Simulation summary

Q: What does rev-vdW-DF2 give for an ordered monolayer of the phosphonic acid C11H23O3P (R-PO(OH)2 → RPO3H* + ½ H2, R = undec-10-enyl) on bare Co(0001) surface (4.76 molecules per nm², 1 per cell)?
A: The number of gauche defects in the chains is 0 per cell, the average number of bonds between adsorbate and surface, N_b is 3 per molecule and the mean O_ads–Co_surf bond length is 2.15 Å.

Task: estimate the rev-vdW-DF2 result for an ordered monolayer of the carboxylic acid C19H38O2 (R-COOH → RCOO* + ½ H2, R = octadecyl) on bare Cu(100) (5.26 molecules per nm², 2 per cell).
Answer: number of gauche defects in the chains 0 per cell, average number of bonds between adsorbate and surface, N_b 2 per molecule and mean O_ads–Cu_surf bond length 1.96 Å

Q: What does rev-vdW-DF2 give for an ordered monolayer of the alkyne C12H5F17 (R-C≡CH → RCC* + ½ H2, R = 1H,1H,2H,2H-perfluorodecyl) on bare W(110) surface (2.36 molecules per nm², 1 per cell)?
A: The number of gauche defects in the chains is 0 per cell, the average number of bonds between adsorbate and surface, N_b is 6 per molecule and the mean C_ads–W_surf bond length is 2.22 Å.

Q: What does rev-vdW-DF2 give for an ordered monolayer of the thiol C11H24S (R-SH → RS* + H*, R = undecyl, H* on a surface anion) on adsorbate-free monoclinic HfO2(001) surface (3.79 molecules per nm², 1 per cell)?
A: The number of gauche defects in the chains is 0 per cell, the average number of bonds between adsorbate and surface, N_b is 2 per molecule and the mean S_ads–Hf_surf bond length is 2.79 Å.

Q: What does rev-vdW-DF2 give for an ordered monolayer of the carboxylic acid C19H38O2 (R-COOH → RCOO* + H*, R = octadecyl, H* on a surface anion) on bare anatase TiO2(101) (5.17 molecules per nm², 2 per cell)?
A: The number of gauche defects in the chains is 0 per cell, the average number of bonds between adsorbate and surface, N_b is 1 per molecule and the mean O_ads–Ti_surf bond length is 1.96 Å.

Q: What does rev-vdW-DF2 give for an ordered monolayer of the phosphonic acid C8H19O3P (R-PO(OH)2 → RPO3H* + ½ H2, R = octyl) on bare Mo(110) (4.09 molecules per nm², 2 per cell)?
A: The number of gauche defects in the chains is 0 per cell, the average number of bonds between adsorbate and surface, N_b is 3.5 per molecule and the mean O_ads–Mo_surf bond length is 2.30 Å.

Q: What does rev-vdW-DF2 give for an ordered monolayer of the carboxylic acid C12H24O3 (R-COOH → RCOO* + H*, R = 11-hydroxyundecyl, H* on a surface anion) on bare α-Al2O3(0001) (5.11 molecules per nm², 1 per cell)?
A: The number of gauche defects in the chains is 0 per cell, the average number of bonds between adsorbate and surface, N_b is 1 per molecule and the O(molecule)–Al(surface) bond length is 1.79 Å.

Q: What does rev-vdW-DF2 give for an ordered monolayer of the amine C4H11N (R-NH2 → RNH2*, R = butyl) on bare Ru(0001) surface (4.54 molecules per nm², 2 per cell)?
A: The number of gauche defects in the chains is 0 per cell, the average number of bonds between adsorbate and surface, N_b is 1 per molecule and the mean N_ads–Ru_surf bond length is 2.23 Å.